HSE06 (partly with r2SCAN force constants) + T-matrix and Boltzmann transport run on IGZO (ZnInGaO4) in No. 160, Fe substitutional on In (Fe_In), ordered structure, charge state +1, 4 unpaired electrons, phonon-carrier scattering neglected, defect concentration 1×10²⁰ cm⁻³, directionally averaged (remark: the same calculation in r2SCAN missed its lab check on dopants that give free carriers; leaves out scattering by the defect's spin or reorientation; the change in the bonds probably reaches beyond the atoms calculated; the real, disordered material conducts heat much less well) finished: lattice thermal conductivity at 300 K with defect scattering from the mass difference only = 23.6 W/mK
r2SCAN + T-matrix and Boltzmann transport run on sapphire (aluminium oxide), Fe substitutional on Al (Fe_Al), charge state +1, 2 unpaired electrons, free-carrier scattering neglected, defect concentration 1 × 10²⁰ cm⁻³, directionally averaged (remark: this method missed its lab check on dopants that give free carriers; leaves out scattering by the defect's spin or reorientation; the change in the bonds probably reaches beyond the atoms calculated) finished: lattice thermal conductivity at 300 K with defect scattering from the mass difference only = 36.4 W/mK
r2SCAN + T-matrix and Boltzmann transport run on 3C-carborundum in No. 216, Cr substitutional on Si (Cr_Si), charge state +1, 1 unpaired electron, free-carrier scattering neglected, defect concentration 1 × 10²⁰ cm⁻³ (remark: this method missed its lab check on dopants that give free carriers; the defect's scattering is probably a little low; leaves out scattering by the defect's spin or reorientation; may not be converged in the phonon mesh) finished: phonon thermal conductivity k_ph at 300 K for a Casimir length of 20 nm = 30.1 W/mK, phonon thermal conductivity k_ph at 300 K for a Casimir length of 100 nm = 67.3 W/mK, phonon thermal conductivity k_ph at 300 K for a Casimir length of 1000 nm = 129 W/mK
r2SCAN + T-matrix and Boltzmann transport run on zinc(II) oxide (ZnO), Au substitutional on Zn (Au_Zn), 1×10²⁰ cm⁻³ defects in the +1 charge state, Au displaced from the lattice site on relaxation, without phonon–carrier scattering (remark: this method missed its lab check on dopants that give free carriers; the defect's scattering is probably a little low; sensitive to a small gap between the defect's levels) finished: in-plane (⊥ c) lattice thermal conductivity at 300 K = 24.6 W/mK, lattice thermal conductivity along the c axis at 300 K = 29.2 W/mK